Computed values

formula  symmetry  theory  mean atomic volume [Å3/atom]
orthorhombic FrCuGaF6 (francium copper gallium fluoride)  Imma  r2SCAN  15.3